Relaxed structures from a DFT study of the gas-phase protolysis Sc(Me-amd)Cp2 + HCl → Sc(Me-amd)CpCl + CpH; Me-amd: N,N'-dimethylacetamidinate

They can include metastable forms and fragments. Learned potentials proposed many of the starting structures.

The products' complex (14 C, 1 Cl, 20 H, 2 N and 1 Sc atoms, singlet), relaxed in ωB97X-D3(BJ):
38
pbc="F F F"
Sc 0.285 0.628 0.013
C -1.578 3.166 -1.155
H -2.558 3.598 -0.885
H -1.498 3.136 -2.257
H -0.804 3.858 -0.794
N -1.36 1.872 -0.551
C -2.119 0.82 -0.802
C -3.371 0.867 -1.64
H -3.684 1.895 -1.852
H -4.193 0.34 -1.134
H -3.189 0.353 -2.597
N -1.65 -0.321 -0.285
C -2.356 -1.56 -0.533
H -3.368 -1.562 -0.087
H -2.466 -1.786 -1.609
H -1.807 -2.398 -0.084
C 2.152 0.625 1.595
H 2.983 -0.055 1.406
C 0.986 0.327 2.35
H 0.772 -0.613 2.856
C 0.145 1.464 2.324
H -0.842 1.544 2.781
C 0.797 2.471 1.566
H 0.394 3.458 1.34
C 2.037 1.956 1.125
H 2.755 2.471 0.486
C 3.115 -2.755 0.404
H 4.17 -2.973 0.584
C 2.552 -2.376 -0.937
H 2.723 -3.158 -1.7
C 1.086 -2.188 -0.656
H 0.346 -1.954 -1.423
C 0.858 -2.409 0.661
H -0.109 -2.365 1.167
C 2.127 -2.766 1.322
H 2.232 -2.992 2.386
Cl 1.435 0.835 -2.049
H 3 -1.45 -1.338
